Simulation summary

MS-B86bl predicts that PbGeP2 (I-42d) (remark: doubtful: the gap is so narrow that the bands may be crossed or inverted) has a calculated min. direct gap of 0.218 eV.
r2SCAN gives NbHf3CN3 (Amm2, #38) (biaxial ε∥ = -1.5%, (001) plane) an average DOS within approximately ±0.2 eV of the Fermi level of 0.279 states/eV per atom and a mean in-plane normal stress in the tension-positive convention of -10.97 GPa.
MACE-MPA-0 (machine-learned potential) gives Ga2ZnSiO6 (P-6m2, #187) (remark: doubtful: it includes the strain energy of another functional's geometry) a formation enthalpy of -1.9 eV atom⁻¹.
PET-OMAD-S (machine-learned potential) predicts that TaW5 (P4/mmm, #123) has an atomic volume of 16 A^3/atom.
optB86b-vdW gives ZrSSe (Pmn21, #31) an effective mass of electrons of 0.65 m_e.
PBEsol predicts that RbInP (C2/m) has an isotropic aggregate VS of 2.067 km/s and an elastic Debye temperature θD of 223.9 K.
r2SCAN gives Fe2Sr3O4F2 (I4/mmm, #139) a K0 of 99 GPa.
HSE06 predicts that Cu3Pt4 (I4/mmm, #139) has a formation enthalpy of -0.1 eV atom⁻¹.
PBEsol gives chalcopyrite copper gallium ditelluride (+1% strain applied along the [110] axis) an effective mass of electrons of 0.04 m_e.
HSE06 predicts that columbite-type tin(IV) oxide (+1.2% strain applied along the [001] axis) has a threshold energy for strong absorption (10 per micrometer) of 5.094 eV, a R at 589 nm of 9.822 %, a 589 nm refractive index of 1.913, a k at 589 nm of 0.000, a 193 nm refractive index of 2.147 and a k at 193 nm of 0.316. In experiments on unstrained SnO2 (tetragonal, P42/mnm), the refractive index is 1.996 (at 589 nm).
r2SCAN gives C14H14PtO16 (P-1, #2) (remark: doubtful) a directional harmonic mean hole mass ⟨1/mh*⟩⁻¹ of 4.891 m_e.
PBEsol predicts that GaAlPt2NiTi (Pmm2, #25) (Pmm2 ordering, 100% unlike pairs) has a formation enthalpy of -0.7 eV atom⁻¹.
MGGAC gives ordered Cs2GeCl2I0.5Br1.5 (Amm2, #38) (remark: doubtful: the k-mesh, or the interpolation on it, may be too coarse) a threshold energy for strong absorption (10 per micrometer) of 2.385 eV, a R at 589 nm of 14.68 %, a 589 nm refractive index of 2.242 and a k at 589 nm of 0.018.
MVS gives HgGa2S2Se2 (P1) an effective mass of electrons of 0.22 m_e.
HSE06 predicts that HfBi2BaO6 (R3, #146) (sheared by +0.75% between the [0001] and [1-100] axes) (remark: doubtful) has a directional harmonic mean hole mass ⟨1/mh*⟩⁻¹ of 1.949 m_e.
PBEsol predicts that V3MoAl2C2 (P3m1) has a calculated density of 5.599 g/cm3, an avg. NN distance rNN of 2.197 angstrom, an a-axis length of 2.921 angstrom, a c lattice constant of 13.12 angstrom and an average Mo-site bond length (3 nearest neighbors) of 2.089 angstrom.
PBEsol predicts that Cu2Y3GdO8 (Amm2, #38) (-1% strain applied along the [010] axis) has an atomic volume of 12 A^3/atom.
LDA gives Al3CoY3Si2 (P-62m, #189) (sheared by +1.5% between the [0001] and [1-100] axes) a calculated VBM–CBM gap of 0.0 eV.
SCAN gives YSc2AlN4 (C2/m) (+2% biaxial strain in the (010) plane) an effective mass of electrons of 0.34 m_e.
MS2 predicts that Pd7Ta (Fm-3m, #225) (remark: doubtful: it includes the strain energy of another functional's geometry) has a formation enthalpy of -0.3 eV atom⁻¹.
PBEsol predicts that InCdKCl6 (P312, #149) has a min. optical phonon freq. at Γ (imag. as negative) of 50.24 1/cm, an average high-frequency dielectric constant of 2.905, a n∞ (orientational average) of 1.704 and an optical anisotropy Δn (ne − no) of -0.119.
RPA@r2SCAN predicts that Hf5Ni3 (P4/mmm) has a formation enthalpy of -0.3 eV atom⁻¹.
r2SCAN+D3(BJ) predicts that Bi3InSe6 (R3m) has an a-axis length of 4.095 angstrom, a c lattice constant of 58.01 angstrom, a calculated density of 7.187 g/cm3 and an avg. NN distance rNN of 2.842 angstrom.
v2-sregTM gives ReTi2S2Se4 (P3m1) an average DOS within approximately ±0.2 eV of the Fermi level of 0.395 states/eV per atom.
HSE12s predicts that V5Hf (Cmmm, #65) has an average DOS within approximately ±0.2 eV of the Fermi level of 1.208 states/eV per atom.
LDA predicts that Sn4PbTe5 (I4/m, #87) (remark: doubtful: so small a gap may close between the k-points) has a calculated VBM–CBM gap of 0.1 eV.
vdW-DF gives IrTi5 (Cmmm, #65) (remark: doubtful: it includes the strain energy of another functional's geometry) a formation enthalpy of -0.3 eV atom⁻¹.
PET-MAD-S 1.6 (machine-learned potential) gives YRu3Si2 (P6/mmm) (+2% biaxial strain in the (10-10) plane) a strain energy per atom of 13.02 meV per atom and a mean in-plane normal stress in the tension-positive convention of 6.657 GPa.
HSE06 predicts that In2Ag2Cu4Au (C2/m, #12) has an atomic volume of 16 A^3/atom.
LDA gives Ru2FeAl (Fm-3m) (+1.6% biaxial strain in the (110) plane) (remark: not the ground state) an atomic volume of 13 A^3/atom.
PBEsol predicts that Pt5Co2Fe (Imma, #74) has a formation enthalpy of -0.1 eV atom⁻¹.
PBEsol gives IrSm5LaSe2 (Amm2, #38) an average DOS within approximately ±0.2 eV of the Fermi level of 4.808 states/eV per atom, a spin polarization P close to the Fermi level of 86.41 % and a highest spin moment of any atom of 5.945 Bohr magnetons.